Computed values

a polar o-phase (Pca21) Hf₀.₅Zr₀.₅O₂ (010) film with 6 layers of metal ions and vacuum on both sides (polar axis c, Hf and Zr in alternate planes, with 2 NH3 taken up on each face per 27 Å² cell) was studied in PBEsol on r2SCAN+rVV10 geometries (remark: not checked against measurements; the bare film is only metastable), where its energy change from the bare film (per NH3 taken up, negative if favorable) equals -1.229 eV. a polar o-phase (Pca21) ZrO₂ (010) film with 6 layers of metal ions and vacuum on both sides (polar axis c, with 2 HF taken up on each face per 27 Å² cell) was studied in HSE06 on r2SCAN+rVV10 geometries (remark: not checked against measurements; the bare film is only metastable), where its energy change from the bare film (per HF taken up, negative if favorable) equals -2.154 eV.